DFT results

Q: What does r²SCAN-D4/SMD//B3LYP-D4 with 12 explicit outer waters give for the aqueous half-reaction [Ru(C3H2O4)(H2O)4]⁺ + e⁻ ⇌ [Ru(C3H2O4)(H2O)4] (ligand, in any protonation state: malonate) (remark: the method's mean absolute error on like measurements is 0.30 V)?
A: The standard reduction potential vs. SHE is -0.47 V.

Q: What does ωB97M-V/C-PCM//B3LYP-D4 with no outer waters and a literature proton hydration energy give for the aqueous half-reaction [Cu(NH2OH)2(H2O)4]²⁺ + e⁻ ⇌ [Cu(NH2OH)2(H2O)]⁺ + 3 H2O (ligand, in any protonation state: hydroxylamine) (remark: the same calculation in ωB97M-V/SMD missed its lab check)?
A: The standard reduction potential vs. SHE is 0.85 V.